formula & case & functional & remark & ²⁵Mg A-tensor eigenvalue closest to zero [MHz] & principal value of A(²⁵Mg) with the second-largest magnitude [MHz] & largest-magnitude principal value of the ²⁵Mg hyperfine tensor [MHz] \\
\hline
B1 magnesium oxide & Pt-for-Mg substitution, charge +1, spin 1/2, about D4h symmetry, nucleus: Mg with 6 O at 2.02 to 2.11 Å, 4.28 Å from the atom with the most spin, mean of 2 alike & HSE06 hybrid DFT & the isotropic part lacks core polarization & -4.78 & -4.78 & -6.65 \\